DFT results

When a (100)-cut slab of AsBa$_{2}$MgSb (about 10 Å thick, orientation given in the ordered crystal's axes, with calcium in place of the outermost barium) is calculated with DFT-HSE06, the electron affinity is 2.7 eV. When the (001) surface of CuPbAsO4 [P-1] (15.0 Å film) is calculated with WC, the electron affinity is 4.7 eV. When a (010)-cut slab of LuO$_{4}$Y (film thickness ~7 Å, plane indexed on the ordered lattice) is calculated with DFT (LDA), the electron affinity is 1.9 eV. We ran optB88-vdW on an AuC$_{2}$Cs(110) slab [P4/mmm] (film thickness 10.0 Å) and found that its electron affinity is 2.9 eV. When a FOV(001) slab [P4$_{1}$2$_{1}$2] (film thickness 4.6 Å) is calculated with r2SCAN+D3(BJ)-ATM, the electron affinity is 3.5 eV. We ran HSE12s on the (001) surface of LiScF4 [I41/a] (7.5 Å film) and found that its electron affinity is 2.2 eV. We ran DFT-PBEsol on a CaN$_{2}$Ti(100) slab [Pmmn] (film thickness 7.2 Å) and found that its electron affinity is 2.2 eV. We ran r2SCAN+D3(BJ) on a NbO$_{4}$Rh(001) slab [P2/c] (film thickness 5.1 Å) and found that its electron affinity is 5.2 eV. We ran r2SCAN+D3(BJ) on a neutral Te-on-Se antisite (site 2 of 2) in a sheet of ReSeTe (36-atom cell) (remark: doubtful) and found that its electron affinity is 3.9 eV. We ran vdW-DF3-opt2 on an Al$_{2}$Ga$_{3}$N$_{2}$P$_{3}$(100) slab [I$\bar{4}$m2] (film thickness 7.2 Å) and found that its electron affinity is 4.5 eV. When an AlIn$_{3}$N$_{3}$P(010) slab [Cm] (film thickness 10.7 Å) is calculated with DFT-r2SCAN, the electron affinity is 4.1 eV. We ran DFT-r2SCAN on a Br$_{4}$CsGa(100) slab [Pnma] (film thickness 12.2 Å) and found that its electron affinity is 3.0 eV. We ran WC on an O$_{4}$PbZr(110) slab [I4$_{1}$/a] (film thickness 3.7 Å) and found that its electron affinity is 5.4 eV. When an ultrathin sheet of Bi$_{3}$Ga$_{2}$SbTe$_{9}$ [Cm] (2-layer stack) is calculated with DFT-r2SCAN (remark: doubtful), the electron affinity is 4.7 eV. When a (11$\bar{2}$0)-cut slab of BGa$_{4}$P$_{4}$Sb (about 8 Å thick, orientation given in the ordered crystal's axes, with arsenic in place of the outermost phosphorus) is calculated with DFT-PBEsol, the electron affinity is 4.3 eV. When the (11-20) surface of K2CuCoH6 [P-3m1] (8.3 Å film) is calculated with DFT-r2SCAN, the electron affinity is 2.2 eV.